First-principles data

ScCu2Al3 (space group P6/mmm, No. 191) by PET-OMat-S (machine-learned potential) → elastic constant C44 72.00 GPa, Poisson's ratio (Hill average) 0.221
SrLa5Au6 (1 0 0) surface (space group Cmmm, No. 65), film thickness 7.9 Å by r2SCAN → density of states within about 0.2 eV of the Fermi level 0.778 states/eV per atom
HfGa2-type TiAl2, Pd incorporated on the Al sublattice (next to 8 Al and 4 Ti), x_Pd = 6.25% by r2SCAN+rVV10+SOC → density of states within about 0.4 eV of the Fermi level 0.442 states/eV per atom
In2AsSb (space group P1, No. 1), Sn incorporated on the Sb sublattice (site 1 of 2), substitution level 1/8 by HSE06 → calculated gap between filled and empty levels 0.000 eV
Mg2CdZn2Te5 (space group I-4m2, No. 119) by HSE06 → energy of formation -0.77 eV per atom
Ti2Nb2CN3 (space group P4mm, No. 99) by PET-OMat-S (machine-learned potential) → volume 10.5 Å³ per atom
Hf3Zr3AuSb2 (10-10) surface (space group P-62m, No. 189), film thickness 13.3 Å by HSE06 (remark: doubtful: it includes the strain energy of another functional's geometry) → surface energy 1.84 J/m²
InGaTe2 (space group P-3m1) by LDA → calculated band gap 0.17 eV
RbLi2BiCl6 (space group R-3) by r2SCAN (remark: without LO-TO splitting) → top optical phonon 292 cm⁻¹
CsRb2LaF6 (space group C2/m) by HSE06 → energy of formation -3.38 eV per atom
MnCo2Se6 (space group C2/m, No. 12) by MACE-MPA-0 (machine-learned potential) (remark: doubtful: it includes the strain energy of another functional's geometry) → energy of formation -0.35 eV per atom
MgZnS2 (1 0 0) surface (space group Pnma, No. 62), film thickness 9.4 Å by HSE06 → ionization potential 6.34 eV
CoFe2Se4 (space group C2/m), (010) surface, 6.9 Å film by PBEsol → surface energy 0.70 J/m²
MgCdIn4O8 (space group R3m, No. 160), neutral interstitial Mg, 28-atom supercell, referenced to the pure elements by HSE06 (remark: doubtful: it includes the strain energy of another functional's geometry) → defect formation energy 0.86 eV
Cd3ZnS3Te (11-20) surface (space group P3m1, No. 156), film thickness 4.1 Å by HISS → calculated smallest direct gap 3.788 eV
Ba4Au3Zn (space group Pmm2), neutral Zn vacancy, 32-atom cell, from the pure elements by HSE06 (remark: doubtful: it includes the strain energy of another functional's geometry) → defect formation energy 0.34 eV
Rh3Ga4 (space group R-3m, No. 166), neutral Rh monovacancy (11-fold site), 28-atom supercell by PBEsol → density of states within about 0.4 eV of the Fermi level 0.415 states/eV per atom
Cd2OSe (space group Cmc21), (110) surface, 3.6 Å film by HSE06 → electron affinity 3.55 eV
Ta13Mo3 (space group Amm2), neutral He interstitial, 32-atom cell, Ta-rich by PET-OMAD-S (machine-learned potential) → defect formation energy 3.71 eV
Ta4TiC5 (space group Immm, No. 71) by GAM (remark: doubtful: it includes the strain energy of another functional's geometry) → energy of formation -0.12 eV per atom
fct CoPt, As incorporated on the Co sublattice, substitution level 1/16 by N12 (remark: doubtful: it includes the strain energy of another functional's geometry) → substitution energy -0.13 eV
Na2NiVF7 (space group Imma, No. 74), neutral vanadium-on-Ni antisite defect, 44-atom supercell by HSE06 (remark: not the ground state) → calculated widest gap near the Fermi level 2.103 eV, calculated gap between filled and empty levels 1.374 eV, largest spin moment on one atom 2.372 μB
MnCrF5 (space group C2/c), Ga substituting for Mn, 1 in 4 by r2SCAN (remark: doubtful: the result may have an error that comes from the set-up or the analysis) → mean distance from the doped site to its 7 nearest neighbours 2.101 Å
Ti3C2O (0 1 0) surface (space group C2/m, No. 12), film thickness 9.1 Å by r2SCAN+D3(BJ)-ATM → work function 3.12 eV